Computed values

At the r²SCAN level, the (130) face of Zr4GaN2 (space group No. 63) shows an adsorption energy of intact H2 (r²SCAN) of -0.39 eV.

According to r²SCAN, Ca2Sn3O8 (space group No. 12) has a splitting between the lowest and next conduction bands at the conduction band minimum of 3.38 eV, a minimum VB1–VB2 splitting over states near the VBM of 0.00 eV, a minimum eigenvalue of the hole effective-mass tensor of 3.35 m_0, a largest principal effective mass of holes of 21.85 m_0, a depth of the highest opposite-spin valence state below the valence band maximum of 0.00 eV and a splitting between the top two valence bands at the VBM of 0.23 eV.

At the r²SCAN level, Ni5Pd2 (space group No. 72) shows a ΔHf of 0.10 eV/atom.

According to r²SCAN, the (01-11) face of AcHf2N3 (space group No. 164) has a WF of 2.35 eV.